Simulation summary

compound	space group	case	functional	remark	result
tetragonal Fe5Pt3PdNi	P4mm	(110) surface plane, film thickness 3.8 Å	PBEsol	-	work function 5.0 eV
monoclinic Cd7ZnSeTe7	Cm	Sb_{Te} defect (site 3 of 7), 1 in every 21 substituted	mBEEF	doubtful: it includes the strain energy of another functional's geometry	substitution energy 1.7 eV
monoclinic TaPtSe3Te	Cm	-	HSE06+D3(BJ)	-	density of states within about 0.2 eV of the Fermi level 0.456 states/eV per atom
rhombohedral FeZnO3	R-3	Hg_{Zn} defect, 1 in every 8 substituted	r2SCAN	doubtful: the cells may differ in a second way, such as a distortion that only some of them made, so their differences needn't come from the stated change	density of states within about 0.4 eV of the Fermi level 0.250 states/eV per atom; spin polarisation near the Fermi level 6.35 %; largest spin moment on one atom 3.971 μB